At the HSE06 level, C on O's site next to S on O's site in α-quartz SiO2 (P3221) (in its lowest form at each charge) (remark: not checked against measurements) shows a hydrostatic strain-induced shift in formation energy for charge state q = 0 at ΔV/V = -1.5% of 28 meV, a hydrostatic strain-induced shift in formation energy for charge state q = 0 at ΔV/V = +1.5% of -16 meV, a ΔE_form (-2% biaxial strain, (001) plane, q = 0) of 31 meV, a ΔE_form (+2% biaxial strain, (001) plane, q = 0) of 36 meV, a change in defect formation energy at -1% strain under uniaxial stress along [100] for charge state 0, most favorable orientation of -25 meV and a change in defect formation energy at +1% strain under uniaxial stress along [100] for charge state 0, most favorable orientation of -51 meV.
According to HSE06, the Hf_Al-N_O complex in theta-Al2O3 (lowest-energy structure taken separately for each charge) (remark: the supercell may bias an open shell's anisotropy; not checked against measurements) has a change in charged-state formation energy at EF = VBM, q = -1, hydrostatic ΔV/V = -1.5% of 280 meV, a change in charged-state formation energy at EF = VBM, q = -1, hydrostatic ΔV/V = +1.5% of -273 meV, a formation enthalpy change of the defect in charge state -1 with -2% equibiaxial strain in the (001) plane, Fermi energy at the valence-band edge of 685 meV, a formation enthalpy change of the defect in charge state -1 with +2% equibiaxial strain in the (001) plane, Fermi energy at the valence-band edge of -663 meV, a change in defect formation energy at -1% strain under uniaxial stress along [100], charge state -1, Fermi level at the VBM of 105 meV and a change in defect formation energy at +1% strain under uniaxial stress along [100], charge state -1, Fermi level at the VBM of -103 meV.
At the HSE06 level, the Hf_Al-Zn_Al complex in w-AlN (lowest-energy structure taken separately for each charge) (remark: not checked against measurements) shows a change in charged-state formation energy at EF = VBM, q = -1, hydrostatic ΔV/V = -1.5% of 265 meV, a change in charged-state formation energy at EF = VBM, q = -1, hydrostatic ΔV/V = +1.5% of -261 meV, a formation enthalpy change of the defect in charge state -1 with -2% equibiaxial strain in the (001) plane, Fermi energy at the valence-band edge of 754 meV, a formation enthalpy change of the defect in charge state -1 with +2% equibiaxial strain in the (001) plane, Fermi energy at the valence-band edge of -800 meV, a formation energy at -1% strain under [100] uniaxial stress relative to the unstrained crystal, charge state -1, energetically most favourable orientation, Fermi level at the valence band maximum of 138 meV and a formation energy at +1% strain under [100] uniaxial stress relative to the unstrained crystal, charge state -1, energetically most favourable orientation, Fermi level at the valence band maximum of -146 meV.
According to HSE06, the La_Hf-V_O complex in HfSiO4 (I4_1/amd) (lowest-energy structure taken separately for each charge) (remark: the supercell may bias an open shell's anisotropy; not checked against measurements) has a change in charged-state formation energy at EF = VBM, q = -2, hydrostatic ΔV/V = -1.5% of 303 meV, a change in charged-state formation energy at EF = VBM, q = -2, hydrostatic ΔV/V = +1.5% of -316 meV, a formation enthalpy change of the defect in charge state -2 with -2% equibiaxial strain in the (001) plane, Fermi energy at the valence-band edge of 383 meV, a formation enthalpy change of the defect in charge state -2 with +2% equibiaxial strain in the (001) plane, Fermi energy at the valence-band edge of -420 meV, a formation energy at -1% strain under [100] uniaxial stress relative to the unstrained crystal, charge state -2, energetically most favourable orientation, Fermi level at the valence band maximum of 41 meV and a formation energy at +1% strain under [100] uniaxial stress relative to the unstrained crystal, charge state -2, energetically most favourable orientation, Fermi level at the valence band maximum of -146 meV.
According to HSE06, the V_C-V_Si complex in 4H-SiC (lowest-energy structure taken separately for each charge) (remark: not checked against measurements) has a change in charged-state formation energy at EF = VBM, q = -1, hydrostatic ΔV/V = -1.5% of -24 meV, a change in charged-state formation energy at EF = VBM, q = -1, hydrostatic ΔV/V = +1.5% of -1 meV, a formation enthalpy change of the defect in charge state -1 with -2% equibiaxial strain in the (001) plane, Fermi energy at the valence-band edge of -363 meV, a formation enthalpy change of the defect in charge state -1 with +2% equibiaxial strain in the (001) plane, Fermi energy at the valence-band edge of -116 meV, a formation energy at -1% strain under [100] uniaxial stress relative to the unstrained crystal, charge state -1, energetically most favourable orientation, Fermi level at the valence band maximum of -141 meV and a formation energy at +1% strain under [100] uniaxial stress relative to the unstrained crystal, charge state -1, energetically most favourable orientation, Fermi level at the valence band maximum of -73 meV.
According to HSE06, the Cd_Ga-Zn_Ga complex in zinc-blende GaP (lowest-energy structure taken separately for each charge) (remark: not checked against measurements) has a change in charged-state formation energy at EF = VBM, q = -1, hydrostatic ΔV/V = -1.5% of 72 meV, a change in charged-state formation energy at EF = VBM, q = -1, hydrostatic ΔV/V = +1.5% of -72 meV, an E_f(ε) − E_f(0) for charge state q = -1 with EF at the VBM, biaxial strain ε = -2% in the (001) plane, most favorable orientation of -72 meV, an E_f(ε) − E_f(0) for charge state q = -1 with EF at the VBM, biaxial strain ε = +2% in the (001) plane, most favorable orientation of -309 meV, a formation energy at -1% strain under [110] uniaxial stress relative to the unstrained crystal, charge state -1, energetically most favourable orientation, Fermi level at the valence band maximum of -94 meV and a formation energy at +1% strain under [110] uniaxial stress relative to the unstrained crystal, charge state -1, energetically most favourable orientation, Fermi level at the valence band maximum of -81 meV.
At the HSE06 level, the N_O-N_O complex in monoclinic ZrO2 (lowest-energy structure taken separately for each charge) (remark: the spin is unsure; the supercell may bias an open shell's anisotropy; not checked against measurements) shows a change in charged-state formation energy at EF = VBM, q = +2, hydrostatic ΔV/V = -1.5% of 81 meV, a change in charged-state formation energy at EF = VBM, q = +2, hydrostatic ΔV/V = +1.5% of -95 meV, a formation enthalpy change of the defect in charge state +2 with -2% equibiaxial strain in the (001) plane, Fermi energy at the valence-band edge of -47 meV, a formation enthalpy change of the defect in charge state +2 with +2% equibiaxial strain in the (001) plane, Fermi energy at the valence-band edge of -120 meV, a change in defect formation energy at -1% strain under uniaxial stress along [100], charge state +2, Fermi level at the VBM of -9 meV and a change in defect formation energy at +1% strain under uniaxial stress along [100], charge state +2, Fermi level at the VBM of 7 meV.
At the HSE06 level, the Sc_Hf-Sr_Hf complex in polar orthorhombic HfO2 (Pca2_1) (lowest-energy structure taken separately for each charge) (remark: not checked against measurements) shows a change in charged-state formation energy at EF = VBM, q = -1, hydrostatic ΔV/V = -1.5% of 294 meV, a change in charged-state formation energy at EF = VBM, q = -1, hydrostatic ΔV/V = +1.5% of -292 meV, a formation enthalpy change of the defect in charge state -1 with -2% equibiaxial strain in the (001) plane, Fermi energy at the valence-band edge of 325 meV, a formation enthalpy change of the defect in charge state -1 with +2% equibiaxial strain in the (001) plane, Fermi energy at the valence-band edge of -380 meV, a change in defect formation energy at -1% strain under uniaxial stress along [100], charge state -1, Fermi level at the VBM of 64 meV and a change in defect formation energy at +1% strain under uniaxial stress along [100], charge state -1, Fermi level at the VBM of -68 meV.